Relaxed structures from a DFT study of these cases:
- an O vacancy with added N near the interface of amorphous Al2O3 on amorphous In3GaZn2O8
- an O vacancy near the interface of amorphous Al2O3 on amorphous In3GaZn2O8

They can include metastable forms and reference structures, such as a clean host or a free molecule. Learned potentials proposed many of the starting structures, and made any amorphous part.

A periodic cell (Al52Ga10In30NO157Zn20, charge +3), relaxed in r2SCAN:
270
Lattice="11 0 0 0 11 0 0 0 26.1985" pbc="T T T"
O 0.427 10.163 0.228
In 8.34 3.548 0.326
O 7.595 9.494 0.291
In 2.603 3.704 0.621
O 5.643 7.141 0.619
Zn 6.877 0.229 0.802
Zn 3.639 0.374 0.783
Ga 5.803 5.245 1.006
O 6.031 3.203 1.123
O 9.319 5.188 1.092
In 3.596 7.472 1.131
In 9.484 9.299 1.092
O 1.466 7.852 1.232
In 0.028 6.333 1.3
O 3.91 5.206 1.414
Zn 0.05 2.455 1.559
O 9.197 2.278 1.71
O 3.373 9.687 1.746
O 3.422 2.024 1.915
Zn 1.424 9.838 1.988
O 9.586 7.648 2.39
O 5.848 0.213 2.478
O 1.351 3.555 2.541
O 0.874 0.822 2.578
O 6.652 5.57 2.673
O 8.957 10.573 2.704
In 5.406 2.236 2.791
Zn 8.583 5.823 2.769
O 4.155 7.227 3.23
Ga 2.227 1.893 3.396
Zn 4.06 5.098 3.373
Zn 8.948 2.753 3.529
In 4.416 9.605 3.532
Ga 10.439 0.159 3.61
O 0.574 6.575 3.736
O 0.382 9.505 3.754
O 7.208 2.105 3.968
O 6.298 9.03 3.997
O 9.569 4.505 4.059
In 7.314 10.864 4.12
Zn 2.362 7.18 4.206
Ga 10.26 7.894 4.166
O 3.184 0.33 4.303
O 4.613 3.45 4.312
In 6.352 6.973 4.255
In 0.692 4.489 4.396
O 10.018 1.522 4.733
O 2.658 5.344 4.779
O 8.54 7.107 4.774
O 1.802 2.664 5.072
Zn 1.8 10.044 5.082
O 3.112 8.634 5.221
O 6.699 5.032 5.471
In 6.306 2.914 5.691
O 6.075 0.657 5.817
O 8.515 10.317 5.82
In 8.805 5.085 5.937
Zn 4.106 0.719 5.955
O 10.524 8.302 6.077
In 3.322 4.07 6.217
O 6.065 7.583 6.354
In 9.146 1.176 6.625
O 10.98 4.91 6.551
O 0.934 10.788 6.587
Zn 1.129 1.717 6.657
In 8.197 8.396 6.667
O 8.124 3.147 6.836
O 4.556 2.499 6.943
In 4.045 8.037 7.035
Zn 6.079 5.774 7.123
Zn 0.084 6.724 7.087
O 4.118 10.27 7.33
O 4.128 5.7 7.478
O 8.921 6.556 7.486
Ga 0.344 9.335 7.484
O 2.103 3.288 7.736
O 10.605 2.037 7.784
In 6.164 10.907 7.793
O 1.516 7.89 7.904
O 7.913 0.947 8.398
In 0.227 3.884 8.486
O 7.267 9.265 8.451
In 3.514 2.157 8.787
O 6.609 4.838 8.798
O 10.069 9.293 8.82
In 7.976 2.969 9.048
O 4.468 8.175 9.064
Zn 8.264 5.898 9.158
O 2.107 0.701 9.254
O 5.029 0.775 9.446
In 3.526 10.168 9.455
O 9.456 4.391 9.59
In 4.715 5.361 9.599
Zn 1.863 7.271 9.742
In 8.703 10.653 9.953
In 6.254 8.432 10.189
Ga 9.948 8.119 10.315
O 4.118 3.355 10.408
O 1.03 3.809 10.445
O 0.053 6.695 10.418
O 8.226 7.347 10.392
O 9.864 1.295 10.494
Zn 0.752 1.361 10.454
O 2.957 5.918 10.473
O 2.259 9.007 10.725
O 7.322 2.48 10.943
Zn 5.503 1.924 11.033
O 7.058 10.101 11.176
O 5.725 6.588 11.265
O 4.406 9.529 11.444
Ga 2.54 3.556 11.525
In 10.479 4.998 11.521
O 9.979 9.515 11.491
N 3.203 8.76 11.754
O 1.942 1.803 12.021
Zn 7.564 6.491 12.107
In 8.922 2.041 12.216
In 3.812 6.593 12.264
Zn 5.862 10.459 12.65
O 10.477 3.294 12.685
O 8.354 4.892 12.704
O 5.21 1.263 12.804
O 3.167 4.626 12.877
O 8.412 7.878 13.258
Ga 9.92 9.113 13.265
O 10.187 0.767 13.449
Ga 0.981 1.383 13.53
O 0.331 5.569 13.635
O 0.586 8.343 13.744
In 2.53 9.27 13.702
O 3.882 7.569 14.024
Ga 5.995 2.088 14.187
O 7.898 2.306 14.171
O 5.904 3.923 14.222
Al 10.861 4.005 14.236
Al 7.727 4.275 14.25
Zn 4.019 4.37 14.52
O 1.663 10.973 14.5
O 6.328 10.251 14.58
Al 0.62 6.888 14.728
O 1.016 2.79 14.752
In 7.282 8.414 14.824
O 9.389 9.745 14.954
In 9.285 0.899 15.344
O 9.442 4.264 15.301
O 7.404 5.71 15.415
O 1.955 6.621 15.826
O 10.22 7.116 15.836
Al 3.741 7.525 15.848
O 3.09 9.227 15.761
O 5.375 1.542 15.886
O 4.174 5.712 16.007
Al 9.03 5.856 16.135
O 5.748 7.624 16.055
O 3.134 3.461 16.237
Al 6.146 10.958 16.21
Al 1.937 10.463 16.255
Al 9.889 8.813 16.397
Al 1.3 2.554 16.535
Al 5.884 5.8 16.486
Al 2.423 5.109 16.67
O 7.81 0.34 16.752
O 10.479 1.951 16.753
O 8.207 8.368 16.811
O 2.161 1.074 16.881
O 0.386 9.664 16.928
Al 4.642 2.793 16.979
O 0.706 4.241 16.991
O 5.841 4.099 17.255
Al 9.828 3.508 17.391
O 5.561 9.791 17.402
Al 6.622 8.22 17.6
O 8.959 5.1 17.702
O 8.108 2.799 17.831
O 3.858 7.689 17.845
O 6.686 6.337 18.064
Al 7.332 4.357 18.217
O 2.665 10.203 18.23
Al 7.943 1.141 18.347
O 2.562 5.276 18.416
Al 4.147 9.335 18.36
O 4.276 1.953 18.451
Al 2.603 1.067 18.726
Al 0.914 9.577 18.683
O 1.5 2.535 18.77
Al 2.768 6.907 18.984
Al 1.164 4.325 19.119
O 6.522 0.542 19.211
O 10.27 3.448 19.21
O 1.384 7.947 19.169
O 9.38 0.816 19.343
O 6.88 8.506 19.328
O 10.222 9.052 19.283
O 0.863 0.181 19.548
Al 10.941 1.804 19.519
O 0.105 5.71 19.508
Al 7.285 6.776 19.768
Al 5.113 1.489 19.979
O 7.569 4.666 19.959
Al 9.501 5 20.015
Al 10.729 7.404 19.956
O 8.99 6.775 20.105
O 4.586 9.321 20.157
Al 9.526 10.307 20.28
O 3.405 0.834 20.417
Al 6.43 9.963 20.352
O 3.516 6.741 20.557
O 1.915 4.279 20.902
O 5.998 6.364 20.924
O 5.939 2.804 20.958
O 8.031 10.186 21.119
O 0.495 1.893 21.265
Al 6.172 4.609 21.342
Al 4.892 7.739 21.325
Al 1.009 0.182 21.449
O 5.608 0.328 21.436
Al 3.829 10.424 21.515
O 2.109 9.803 21.564
Al 3.014 5.467 21.654
O 0.215 7.413 21.67
O 10.473 10.394 21.745
O 9.866 4.649 21.75
O 6.231 8.758 22.005
Al 1.43 3.074 22.105
O 4.427 4.547 22.221
Al 6.502 1.673 22.275
Al 1.763 8.145 22.422
Al 0.227 5.75 22.587
O 3.691 8.292 22.59
O 8.192 2.146 22.71
Al 7.64 9.494 22.691
O 7.238 4.773 22.835
O 2.003 6.311 22.814
Al 8.791 3.867 22.924
O 2.831 2.362 22.976
O 4.003 10.867 23.335
O 0.791 4.062 23.365
Al 10.547 10.013 23.45
O 1.037 0.421 23.459
Al 4.181 3.366 23.512
O 9.085 8.874 23.512
O 7.099 10.983 23.65
O 5.625 2.338 23.689
Al 2.685 0.845 23.89
O 0.828 8.818 23.901
O 10.243 5.955 24.051
O 5.106 6.439 24.055
Al 6.644 5.743 24.216
Al 4.205 7.88 24.217
Al 8.411 1.225 24.256
Al 5.435 10.746 24.368
Al 9.399 7.389 24.494
O 9.858 0.292 24.605
O 9.356 3.514 24.59
O 5.449 9.055 24.842
Al 0.041 4.117 24.947
O 7.678 7.08 24.858
O 4.052 3.385 25.29
Al 0.546 0.724 25.355
O 2.894 8.044 25.377
O 2.371 0.72 25.58
Al 5.724 2.574 25.585
O 6.641 4.59 25.556
O 7.487 1.767 25.664
Al 1.132 8.51 25.662
O 5.218 0.736 25.835
O 0.464 2.464 25.831
Al 6.636 8.181 25.832
O 10.353 7.859 25.911
O 1.04 4.996 26.17

A periodic cell (Al52Ga10In30NO157Zn20, charge +5), relaxed in HSE06:
270
Lattice="11 0 0 0 11 0 0 0 26.1985" pbc="T T T"
O 7.609 9.462 0.319
O 0.372 10.057 0.27
In 8.293 3.513 0.373
O 5.615 7.191 0.622
Zn 6.871 0.202 0.748
In 2.674 3.7 0.68
Zn 3.618 0.323 0.753
Ga 5.836 5.303 0.988
In 10.936 6.246 0.956
O 6.05 3.204 1.103
O 9.233 5.166 1.099
In 3.573 7.46 1.115
In 9.47 9.195 1.12
O 1.428 7.703 1.184
O 3.942 5.212 1.408
Zn 0.102 2.366 1.572
O 9.246 2.278 1.717
O 3.332 9.639 1.769
O 3.425 1.985 1.897
Zn 1.397 9.747 2.022
O 9.817 7.541 2.388
O 5.87 0.196 2.456
O 0.899 0.771 2.611
O 1.376 3.525 2.562
In 5.444 2.202 2.747
O 6.67 5.614 2.662
Zn 8.631 5.828 2.816
O 9.009 10.46 2.762
O 4.163 7.216 3.216
Ga 2.26 1.853 3.412
Zn 4.165 5.06 3.36
Zn 9.007 2.736 3.541
In 4.435 9.595 3.513
Ga 10.469 0.121 3.641
O 0.412 9.475 3.844
O 7.253 2.099 3.923
O 6.312 9.044 3.973
O 9.643 4.494 4.091
In 7.335 10.87 4.109
Ga 10.261 7.92 4.215
O 3.209 0.312 4.301
O 4.659 3.386 4.266
In 6.367 6.992 4.251
Zn 2.489 7.147 4.271
In 0.741 4.43 4.428
O 0.621 6.659 4.478
O 8.559 7.129 4.713
O 10.057 1.486 4.76
O 2.732 5.268 4.751
O 1.83 2.629 5.104
Zn 1.869 10.027 5.156
O 3.192 8.633 5.263
O 6.704 5.048 5.454
In 6.356 2.956 5.628
O 6.127 0.746 5.798
Zn 4.179 0.803 5.887
In 8.843 5.082 5.949
O 8.45 10.363 5.875
In 3.385 4.125 6.263
O 6.06 7.637 6.312
O 10.357 8.302 6.255
In 9.162 1.213 6.644
Zn 0.536 6.735 6.567
In 8.175 8.397 6.649
Zn 1.142 1.676 6.668
O 10.933 4.932 6.673
O 0.994 10.713 6.681
O 8.14 3.148 6.842
O 4.585 2.56 6.925
In 4.144 8.051 7.055
Zn 6.279 5.834 7.178
O 4.239 10.3 7.215
O 8.339 6.447 7.446
O 4.234 5.773 7.537
Ga 0.302 9.279 7.551
In 6.262 10.949 7.727
O 10.66 2.024 7.813
O 2.146 3.413 7.791
O 1.595 7.858 7.877
O 7.964 0.967 8.434
O 7.324 9.302 8.449
In 0.228 3.877 8.546
In 3.572 2.25 8.763
O 6.6 4.746 8.915
O 10.154 9.315 8.972
In 7.953 2.98 9.082
O 4.505 8.384 9.13
O 2.171 0.767 9.178
Zn 8.341 5.829 9.232
In 3.583 10.277 9.207
O 5.071 0.843 9.372
In 4.734 5.315 9.614
Zn 1.718 6.995 9.612
O 9.483 4.337 9.675
In 8.7 10.667 9.982
In 6.372 8.36 10.099
Zn 0.745 1.214 10.365
O 8.264 7.325 10.415
Ga 9.97 8.128 10.422
O 9.895 1.262 10.547
O 4.095 3.36 10.455
O 1.073 3.963 10.525
O 3.108 6.167 10.526
O 0.056 6.698 10.574
O 2.051 9.274 10.695
Zn 5.542 1.898 11.036
O 7.383 2.391 10.98
O 6.958 10.056 11.133
O 5.764 6.62 11.308
O 3.874 9.985 11.476
Ga 2.499 3.412 11.571
O 9.905 9.544 11.556
In 10.527 4.966 11.723
N 2.77 9.479 11.668
O 1.873 1.681 11.967
Zn 7.612 6.519 12.166
In 8.997 2.079 12.256
In 3.95 6.35 12.379
O 8.409 4.909 12.738
O 5.309 1.239 12.827
Zn 6.196 10.546 12.765
O 10.518 3.266 12.915
O 3.202 4.485 12.897
O 8.365 7.966 13.277
Ga 9.874 9.213 13.34
O 10.139 0.641 13.456
Ga 0.924 1.304 13.512
O 0.347 5.517 13.743
O 0.485 8.285 13.737
In 2.368 9.151 13.83
O 3.834 7.677 13.857
Ga 6.054 2.089 14.223
O 7.938 2.289 14.201
O 5.95 3.921 14.215
Al 7.786 4.269 14.283
O 1.622 10.903 14.51
Al 0.003 3.983 14.553
Zn 4.033 4.181 14.56
O 6.411 10.249 14.646
O 1.137 2.627 14.727
Al 0.565 6.872 14.789
In 7.316 8.395 14.907
O 9.378 9.73 15.067
In 9.288 0.878 15.373
O 9.377 4.243 15.4
O 7.399 5.743 15.411
O 1.999 6.744 15.778
Al 3.759 7.548 15.835
O 3.159 9.251 15.764
O 5.402 1.541 15.908
O 4.163 5.729 15.881
O 10.21 7.112 15.921
O 5.716 7.621 16.033
O 3.183 3.465 16.243
Al 8.989 5.884 16.202
Al 1.974 10.465 16.283
Al 6.165 10.961 16.263
O 0.743 4.335 16.43
Al 1.349 2.567 16.525
Al 5.856 5.795 16.451
Al 9.886 8.806 16.512
Al 2.412 5.152 16.56
O 10.467 2.002 16.725
O 7.823 0.348 16.789
O 2.192 1.078 16.876
O 8.189 8.306 16.867
O 0.422 9.652 16.919
Al 4.652 2.779 17.006
O 5.805 4.12 17.232
Al 9.666 3.479 17.339
O 5.56 9.765 17.406
Al 6.579 8.185 17.625
O 8.913 5.107 17.755
O 3.851 7.665 17.835
O 8.02 2.817 17.851
O 6.631 6.324 18.058
Al 7.255 4.395 18.241
O 2.674 10.201 18.206
O 2.444 5.287 18.32
Al 7.903 1.155 18.372
Al 4.137 9.315 18.353
O 4.263 1.976 18.478
O 1.483 2.626 18.616
Al 2.595 1.087 18.709
Al 0.931 9.59 18.668
Al 2.731 6.894 18.957
O 10.282 3.478 19.099
O 6.477 0.551 19.192
Al 1.186 4.344 19.234
O 1.37 7.959 19.159
O 10.207 9.076 19.207
O 9.374 0.839 19.305
O 6.819 8.48 19.344
Al 10.928 1.827 19.431
O 0.881 0.233 19.462
O 0.108 5.723 19.496
Al 7.253 6.761 19.79
Al 9.476 5.019 19.929
Al 10.709 7.423 19.929
Al 5.096 1.514 20.009
O 7.524 4.706 19.965
O 8.976 6.791 20.041
O 4.546 9.331 20.144
Al 9.498 10.319 20.224
Al 6.387 9.969 20.338
O 3.358 0.869 20.415
O 3.487 6.712 20.528
O 1.947 4.263 20.91
O 5.927 2.818 20.986
O 5.969 6.373 20.956
O 8.005 10.202 21.06
O 0.521 1.921 21.163
Al 4.86 7.753 21.307
Al 1.013 0.205 21.389
O 5.583 0.353 21.411
Al 6.158 4.615 21.384
O 2.093 9.807 21.517
Al 3.807 10.451 21.48
O 9.877 4.62 21.636
O 0.171 7.446 21.641
Al 3.002 5.487 21.69
O 10.469 10.416 21.66
O 6.182 8.81 21.985
Al 1.415 3.058 22.098
Al 6.537 1.67 22.3
O 4.404 4.56 22.267
Al 1.724 8.151 22.39
Al 0.132 5.752 22.532
O 3.638 8.245 22.573
O 8.201 2.254 22.692
Al 7.593 9.572 22.653
O 1.902 6.292 22.796
O 7.234 4.822 22.857
O 2.794 2.373 23.018
Al 8.845 4.016 22.956
O 0.691 4.02 23.337
O 3.988 10.867 23.284
O 1.011 0.439 23.375
O 9.039 8.919 23.434
Al 10.508 10.027 23.364
Al 4.169 3.352 23.53
O 7.083 0.077 23.575
O 5.608 2.329 23.699
O 9.911 5.908 23.815
Al 2.653 0.804 23.853
O 0.795 8.849 23.87
O 5.066 6.469 24.097
Al 6.609 5.781 24.223
Al 4.189 7.926 24.208
Al 8.528 1.419 24.253
Al 5.433 10.803 24.31
Al 9.298 7.414 24.366
O 9.86 0.28 24.563
O 9.379 3.338 24.606
O 7.615 7.143 24.832
O 5.438 9.113 24.814
Al 0.114 3.749 24.948
Al 0.54 0.556 25.339
O 4.043 3.354 25.309
O 2.875 8.068 25.367
O 2.35 0.485 25.519
Al 5.714 2.547 25.581
O 6.659 4.642 25.571
Al 1.119 8.499 25.622
O 7.484 1.762 25.659
O 5.205 0.729 25.822
O 0.508 2.254 25.849
O 10.322 7.794 25.783
Al 6.594 8.218 25.813
O 1.004 4.789 26.097

A periodic cell (Al52Ga10In30NO157Zn20, charge +4, net moment 1 μB), relaxed in HSE06:
270
Lattice="11 0 0 0 11 0 0 0 26.1985" pbc="T T T"
In 8.315 3.518 0.331
O 7.608 9.453 0.322
O 0.402 10.08 0.268
O 5.62 7.168 0.602
In 2.669 3.704 0.661
Zn 6.865 0.192 0.763
Zn 3.621 0.339 0.765
Ga 5.838 5.283 0.984
In 10.942 6.258 0.962
O 6.045 3.204 1.099
O 9.232 5.184 1.076
In 3.585 7.461 1.124
In 9.475 9.21 1.133
O 1.44 7.712 1.192
O 3.944 5.208 1.402
Zn 0.094 2.395 1.561
O 9.236 2.305 1.713
O 3.335 9.65 1.771
O 3.421 2.006 1.898
Zn 1.399 9.773 2.025
O 9.82 7.549 2.4
O 5.857 0.215 2.458
O 1.368 3.554 2.548
O 0.892 0.795 2.605
O 6.676 5.618 2.65
O 8.999 10.496 2.739
In 5.436 2.221 2.753
Zn 8.632 5.842 2.8
O 4.168 7.212 3.214
Ga 2.249 1.879 3.406
Zn 4.15 5.07 3.357
Zn 8.987 2.764 3.535
In 4.435 9.623 3.518
Ga 10.456 0.147 3.635
O 0.398 9.5 3.834
O 7.239 2.108 3.933
O 6.32 9.05 3.924
O 9.637 4.52 4.08
In 7.327 10.88 4.11
In 6.362 7.002 4.239
Ga 10.258 7.937 4.231
O 3.208 0.343 4.301
O 4.651 3.403 4.272
Zn 2.495 7.167 4.278
In 0.736 4.458 4.426
O 0.628 6.688 4.485
O 10.035 1.517 4.742
O 2.728 5.284 4.749
O 8.553 7.148 4.714
O 1.812 2.655 5.081
Zn 1.857 10.062 5.144
O 3.2 8.683 5.229
O 6.694 5.062 5.441
In 6.346 2.962 5.64
O 6.114 0.723 5.808
O 8.479 10.37 5.835
Zn 4.162 0.792 5.916
In 8.833 5.113 5.937
In 3.396 4.129 6.255
O 6.038 7.673 6.284
O 10.352 8.321 6.262
In 9.152 1.221 6.63
Zn 0.554 6.771 6.59
In 8.161 8.428 6.646
O 0.948 10.761 6.64
Zn 1.138 1.711 6.666
O 10.934 4.969 6.654
O 8.134 3.172 6.824
O 4.594 2.558 6.933
In 4.122 8.107 7.047
Zn 6.252 5.869 7.155
O 4.182 10.337 7.292
O 8.315 6.476 7.427
O 4.226 5.765 7.502
Ga 0.305 9.323 7.543
O 2.138 3.36 7.737
O 10.63 2.062 7.786
O 1.625 7.934 7.838
In 6.218 10.968 7.767
O 7.947 0.991 8.416
O 7.322 9.33 8.449
In 0.243 3.899 8.504
In 3.551 2.222 8.764
O 6.595 4.772 8.898
O 10.15 9.357 8.964
In 7.95 3.009 9.051
O 4.543 8.331 9.082
O 2.162 0.759 9.228
Zn 8.303 5.869 9.213
O 5.065 0.847 9.41
In 3.583 10.252 9.358
O 9.483 4.384 9.627
In 4.723 5.349 9.59
Zn 1.816 7.256 9.684
In 8.683 10.688 9.976
In 6.355 8.395 10.123
Zn 0.764 1.215 10.441
O 4.098 3.38 10.421
O 8.266 7.343 10.421
Ga 9.967 8.162 10.401
O 1.095 3.959 10.452
O 3.072 6.121 10.5
O 0.081 6.753 10.501
O 9.899 1.25 10.552
O 2.205 9.123 10.658
O 7.375 2.418 10.944
Zn 5.529 1.958 11.034
O 6.995 10.068 11.158
O 5.748 6.643 11.3
Ga 2.518 3.482 11.544
In 10.54 5.018 11.549
O 4.144 9.74 11.485
O 9.917 9.538 11.585
N 3.021 9.079 11.697
O 1.893 1.767 12.019
Zn 7.578 6.489 12.149
In 8.96 2.079 12.235
In 3.895 6.46 12.333
O 10.507 3.321 12.698
O 8.352 4.881 12.732
Zn 5.95 10.51 12.687
O 5.248 1.283 12.806
O 3.189 4.556 12.876
O 8.373 7.878 13.313
Ga 9.87 9.089 13.332
O 10.173 0.809 13.503
Ga 0.97 1.371 13.564
O 0.334 5.556 13.68
O 0.532 8.301 13.774
In 2.425 9.198 13.762
O 3.808 7.601 13.956
Ga 6.01 2.095 14.21
O 7.899 2.317 14.187
O 5.894 3.924 14.23
Al 10.86 3.995 14.276
Al 7.723 4.268 14.27
O 1.67 10.948 14.502
Zn 3.988 4.272 14.555
O 6.33 10.254 14.604
O 1.025 2.779 14.771
Al 0.584 6.864 14.783
In 7.271 8.429 14.877
O 9.378 9.751 15.004
O 9.436 4.258 15.333
In 9.27 0.909 15.374
O 7.393 5.692 15.435
O 1.953 6.627 15.835
O 3.085 9.203 15.761
O 5.368 1.54 15.895
O 10.194 7.113 15.882
Al 3.728 7.509 15.851
O 4.159 5.707 15.966
O 5.721 7.607 16.038
O 3.135 3.458 16.249
Al 9.007 5.849 16.164
Al 6.137 10.961 16.235
Al 1.948 10.454 16.276
Al 9.869 8.813 16.449
Al 5.863 5.781 16.479
Al 1.285 2.549 16.569
Al 2.407 5.104 16.675
O 7.797 0.35 16.76
O 10.467 1.955 16.763
O 8.176 8.363 16.831
O 2.163 1.071 16.872
O 0.391 9.651 16.92
Al 4.632 2.782 16.999
O 0.702 4.251 16.963
O 5.819 4.094 17.257
Al 9.808 3.508 17.388
O 5.547 9.77 17.396
Al 6.586 8.19 17.61
O 8.944 5.096 17.727
O 8.091 2.804 17.834
O 3.852 7.67 17.845
O 6.661 6.324 18.056
Al 7.309 4.357 18.22
O 2.661 10.193 18.204
Al 7.925 1.148 18.354
O 2.551 5.27 18.414
Al 4.134 9.319 18.356
O 4.261 1.946 18.462
Al 2.593 1.059 18.721
O 1.487 2.534 18.728
Al 0.911 9.564 18.669
Al 2.757 6.897 18.989
Al 1.153 4.321 19.12
O 6.499 0.542 19.194
O 10.271 3.444 19.191
O 1.379 7.943 19.163
O 10.208 9.041 19.236
O 9.375 0.807 19.318
O 6.838 8.479 19.331
O 0.862 0.175 19.512
Al 10.931 1.794 19.49
O 0.097 5.707 19.49
Al 7.266 6.752 19.774
Al 10.717 7.397 19.941
Al 5.101 1.486 19.989
O 7.541 4.676 19.955
Al 9.488 5 19.981
O 8.977 6.771 20.078
O 4.561 9.317 20.146
Al 9.51 10.293 20.241
Al 6.403 9.955 20.335
O 3.383 0.828 20.411
O 3.501 6.727 20.562
O 1.916 4.263 20.888
O 5.984 6.357 20.941
O 5.927 2.799 20.968
O 8.014 10.182 21.074
O 0.503 1.874 21.226
Al 4.876 7.732 21.325
Al 1.004 0.164 21.413
O 5.598 0.329 21.417
Al 6.16 4.6 21.357
O 2.1 9.789 21.546
Al 3.816 10.418 21.495
O 0.202 7.413 21.649
O 9.861 4.626 21.7
Al 2.996 5.456 21.663
O 10.464 10.38 21.694
O 6.201 8.781 21.989
Al 1.425 3.052 22.073
O 4.407 4.536 22.241
Al 6.515 1.66 22.278
Al 1.745 8.126 22.404
Al 0.175 5.737 22.568
O 3.663 8.268 22.585
O 8.192 2.182 22.693
Al 7.609 9.533 22.656
O 7.233 4.78 22.843
O 1.952 6.283 22.809
Al 8.809 3.913 22.931
O 2.802 2.349 22.993
O 0.738 4.015 23.333
O 3.996 10.862 23.3
O 1.012 0.397 23.421
Al 10.523 10 23.395
Al 4.168 3.336 23.512
O 9.05 8.896 23.453
O 7.095 0.028 23.606
O 5.611 2.312 23.69
Al 2.658 0.802 23.861
O 10.071 5.946 23.926
O 0.804 8.812 23.887
O 5.088 6.46 24.062
Al 8.461 1.295 24.244
Al 6.624 5.759 24.207
Al 4.202 7.908 24.212
Al 5.433 10.781 24.326
Al 9.335 7.41 24.402
O 9.851 0.254 24.582
O 9.37 3.389 24.585
O 7.639 7.112 24.829
O 5.45 9.091 24.821
Al 0.097 3.814 24.928
Al 0.541 0.587 25.34
O 4.046 3.352 25.292
O 2.893 8.068 25.377
O 2.358 0.555 25.539
Al 5.717 2.549 25.577
O 6.652 4.616 25.553
Al 1.134 8.506 25.64
O 7.484 1.751 25.657
O 5.21 0.723 25.826
O 0.472 2.292 25.832
O 10.316 7.84 25.831
Al 6.614 8.195 25.809
O 1.017 4.814 26.096
